Task: estimate the HSE06 ΔSCF on r2SCAN+rVV10 geometries result for an O atom (in Cl3H3HfO4Ta; bonded to H and Ta) of the adsorbed product of the step Ta-O-H* + HfCl4 → Ta-O-HfCl3* + HCl (earlier: TaCl5 binds at O-H and loses Cl as HCl, then H2O replaces the grafted group's Cl with OH, releasing HCl (four times)) on hydroxylated α-cristobalite SiO₂(101) (single silanols, 4.9 OH/nm²) (adsorbate coverage of 0.61 per nm²) (remark: its lab check passed, but had no case like this; the product may have lower forms).
Answer: core-level O 1s binding energy (from the vacuum level of the adsorbate-free surface, calibrated to one measured line) 538.55 eV and core-level O 1s binding-energy shift (relative to the substrate's own line) 0.60 eV

Task: estimate the r2SCAN ΔSCF on r2SCAN+rVV10 geometries result for a surface O atom (bonded to H and 2 Hf; 0.3 Å below the adsorbate-free surface's top heavy atom) beside the adsorbed product of the step O-H* + RuCp2 → O-Ru(C5H5)* + CpH on monoclinic HfO₂(1̄11) hydroxylated to 2.3 bridged and 2.3 terminal OH groups/nm² (adsorbate coverage of 0.76 per nm²) (remark: its lab check passed, but had no case like this; the product may have lower forms).
Answer: core-level O 1s binding energy (from the vacuum level of the adsorbate-free surface, calibrated to one measured line) 536.32 eV, core-level O 1s binding-energy shift (relative to the substrate's own line) 1.11 eV, initial-state part of the O 1s shift (relative to the substrate's own line) 0.16 eV and final-state (screening) part of the O 1s shift (relative to the substrate's own line) 0.95 eV

Q: What does HSE06 ΔSCF on r2SCAN+rVV10 geometries give for a surface O atom (bonded to 6 La; 2.0 Å below the adsorbate-free surface's top heavy atom) beside the adsorbed product of the step MoO2Cl2 → MoO2Cl* + Cl* on adsorbate-free hexagonal La₂O₃(0001) (adsorbate coverage of 0.83 per nm²) (remark: its lab check passed, but had no case like this; the product may have lower forms; a little less sure, as it converged slowly)?
A: The core-level O 1s binding energy (from the vacuum level of the adsorbate-free surface, calibrated to one measured line) is 532.73 eV.

Task: estimate the RPBE ΔSCF on r2SCAN+rVV10 geometries result for a surface O atom (bonded to Ir, and to C of the adsorbate; 0.8 Å above the adsorbate-free surface's top heavy atom) beside intact adsorbed benzene on p(2×2)-O/Ir(111) (0.25 ML, fcc hollow) (adsorbate coverage of 0.98 per nm²) (remark: its lab check passed, but had no case like this; a bond of the surface opens).
Answer: core-level O 1s binding energy (from the Fermi level, calibrated to one measured line) 529.71 eV

Task: estimate the LAK ΔSCF on r2SCAN geometries result for an O atom (bonded to 2 Al at 1.81 Å and 1 W at 2.12 Å; 2.1 Å into the amorphous Al2O3 from the electrode's outer plane) in a stack of amorphous Al2O3 between W(110) electrodes (remark: atoms' shifts narrowly missed their lab check; one small model of the interface; the stack has a lower, rebuilt form; the oxide's binding energies are probably too high).
Answer: core-level O 1s binding energy (from the Fermi level, calibrated to one measured line) 530.35 eV

Q: What does r2SCAN ΔSCF on r2SCAN+rVV10 geometries give for an O atom (in C10H14CuO4; bonded to C and Cu, and to Mo of the surface) of the adsorbed product of the step Cu(acac)2 → Cu(acac)* + acac* on pristine Mo(110) (adsorbate coverage of 0.89 per nm²) (remark: its lab check passed, but had no case like this; the product may have lower forms)?
A: The core-level O 1s binding energy (from the Fermi level, calibrated to one measured line) is 531.32 eV.

Task: estimate the HSE06 ΔSCF on r2SCAN+rVV10 geometries result for a surface O atom (bonded to 2 Al, and to Zr of the adsorbate; accepting an H bond from O; level with the adsorbate-free surface's top heavy atom) beside the adsorbed product of the step O-H* + ZrCp(NMe2)3 → O-Zr(C5H5)(NMe2)2* + HNMe2 on hydroxylated α-Al2O3(0001), with 15.3 bridging OH per nm² (coverage 0.73 per nm²) (remark: its lab check passed, but had no case like this; the product may have lower forms).
Answer: core-level O 1s binding energy (from the vacuum level of the adsorbate-free surface, calibrated to one measured line) 533.30 eV and core-level O 1s binding-energy shift (relative to the substrate's own line) -0.85 eV

Task: estimate the r2SCAN ΔSCF result for an O atom (bonded to 2 Hf at 2.03 to 2.12 Å and 1 Zr at 2.21 Å; 4.6 Å into the orthorhombic Hf0.5Zr0.5O2 from the electrode's outer plane that the polarization points towards) in a stack of W(001)/Hf₀.₅Zr₀.₅O₂ (orthorhombic)/W(001) + 6.0 O/nm² (remark: atoms' shifts narrowly missed their lab check; one small model of the interface; the stack has a lower, rebuilt form; the oxide's binding energies are probably too high).
Answer: core-level O 1s binding energy (from the Fermi level, calibrated to one measured line) 530.43 eV

Task: estimate the PBEsol ΔSCF on r2SCAN geometries result for the mean line of the regular O atoms 3 to 5.5 Å from the metal in the amorphous HfO2 in a stack of TiN(001)/a-HfO₂/TiN(001) stack with 5.2 extra O atoms per nm² (remark: one small model of the interface; the stack has a lower, rebuilt form; the oxide's binding energies are probably too high).
Answer: core-level O 1s binding energy (from the Fermi level, calibrated to one measured line) 530.18 eV

Task: estimate the RPBE ΔSCF on r2SCAN+rVV10 geometries result for an O atom (in C6H15O3Si; bonded to C and Si) of reacted Si(OEt)4 (split into C6H15O3Si (on Al and Ru) and C2H5O (on Al and Ru)) on RuAl(110) (clean surface) (adsorbate coverage of 1.00 per nm²) (remark: its lab check passed, but had no case like this; other products may be lower; the hole is probably overscreened in this small cell).
Answer: core-level O 1s binding energy (from the Fermi level, calibrated to one measured line) 532.05 eV

Task: estimate the HSE06 ΔSCF on r2SCAN+rVV10 geometries result for a surface O atom (bonded to H, and to Zr of the adsorbate; accepting an H bond from O, donating an H bond to O; 1.5 Å below the adsorbate-free surface's top heavy atom) beside the adsorbed product of the step O-Zr(NEtMe)3* + H2O → O-Zr(NEtMe)2(OH)* + HNEtMe (earlier: Zr(NEtMe)4 binds at O-H and loses NEtMe as HNEtMe) on amorphous InGaZnO₄ with 6.9 OH groups/nm² (adsorbate coverage of 0.86 per nm²) (remark: its lab check passed, but had no case like this; one small patch, and a learned potential made the glass; the surface is metastable, as it has a lower form; the product may have lower forms).
Answer: core-level O 1s binding energy (from the vacuum level of the adsorbate-free surface, calibrated to one measured line) 535.55 eV and core-level O 1s binding-energy shift (relative to the substrate's own line) 1.01 eV

Task: estimate the HSE06 ΔSCF on r2SCAN+rVV10 geometries result for an O atom (in a molecule with no bond to the surface; bonded to C; accepting an H bond from O) of intact adsorbed acetic acid on Si(100)-(2×1) with one OH and one H coadsorbed on each dimer in a non-alternating arrangement along the row (adsorbate coverage of 0.85 per nm²) (remark: at best metastable, as a reacted form is lower).
Answer: core-level O 1s binding energy (from the vacuum level of the adsorbate-free surface, calibrated to one measured line) 536.63 eV